r2SCAN+rVV10 gives CF4 adsorbed on aminated monoclinic HfO2 (001) with surface densities of 3.8 bridging NH2 and 3.8 bridging OH per nm² (molecular adsorbate, areal density 0.95 nm⁻²) (remark: not checked against measurements; the surface is metastable, as it has a lower form) an adsorption energy (negative if bound) of -0.31 eV.
optB88-vdW//rev-vdW-DF2 predicts that Ti(CH3)2Cp2 adsorbed on Si/Ti-terminated C54-TiSi2(131) (axes a < b < c) (remark: the same calculation in rev-vdW-DF2 missed its lab check) has an adsorption energy E_ads (negative = bound) of -1.94 eV and an E_f [reference phases: Ti(s), CH4(g), H2(g)] of 9.33 eV.
r2SCAN+rVV10 predicts that BCl3 adsorption on Si(100)-2×1 with a single Br on each atom of every dimer (molecular adsorbate, areal density 0.85 nm⁻²) (remark: not checked against measurements) has an adsorption energy (negative if bound) of -0.28 eV.
rev-vdW-DF2//r2SCAN+rVV10 gives GaMe3 adsorbed on α-cristobalite SiO2(101) with 4.9 OCH3 per nm² (molecular adsorbate, areal density 0.61 nm⁻²) (remark: not checked against measurements; at best metastable, as a reacted form is lower in r2SCAN+rVV10) an adsorption energy (negative if bound) of -0.53 eV.
r2SCAN+rVV10//rev-vdW-DF2 gives SiCl4 adsorbed on Ni-terminated δ-Ni2Si(100) (axes b < a < c) precovered with 22.9 Ni per nm² (1.05 nm² surface supercell) (remark: the same calculation in rev-vdW-DF2 missed its lab check on clean surfaces; may include the slab's own magnetism) an adsorption energy E_ads (negative = bound) of -1.08 eV and a shift in adsorption energy vs. the clean surface (positive if weaker) of 0.06 eV.
r2SCAN+rVV10//rev-vdW-DF2 predicts that H2O2(ads) on Cl-precovered Ir(111) with an Cl areal density of 7.8 × 10^14 cm⁻² (1.03 nm² surface supercell) (remark: the same calculation in rev-vdW-DF2 missed its lab check on clean surfaces; the layer rearranges into a higher form than its reference, and a lower one may exist; the search may have missed a lower arrangement of the layer) has an adsorption energy E_ads (negative = bound) of -0.80 eV and a shift in adsorption energy vs. the clean surface (positive if weaker) of 0.04 eV.
r2SCAN+rVV10//rev-vdW-DF2 gives CH3CHCHC(CH3)O on the Al-terminated (10-11) surface of Ni2Al3 (remark: the same calculation in rev-vdW-DF2 missed its lab check) an adsorption energy E_ads (negative = bound) of -3.41 eV and a formation energy referenced to gas-phase CH4, H2O and H2 of 2.67 eV.
rev-vdW-DF2 gives CH3NCH2 adsorbed on Al/Ru-terminated RuAl(110) (remark: this method missed its lab check) an adsorption energy E_ads (negative = bound) of -1.91 eV and a formation energy referenced to gas-phase CH4, NH3 and H2 of 1.20 eV.